Task: estimate the HISS result for a •As≡Ga3 dangling bond with an added H, near the interface of HfO2 on GaAs(110) (1.1 Å into the GaAs from interface 2, lower (110) face of GaAs against HfO2) (remark: one site in one model; one charge is only metastable; a lower structure may be missing; the passivant doesn't stay bonded at the defect; the defect moves or rebonds away from this site; its depth differs with its charge; the same calculation in HSE06 missed its lab check).
Answer: ε(0/-1) − E_VBM, GaAs 1.77 eV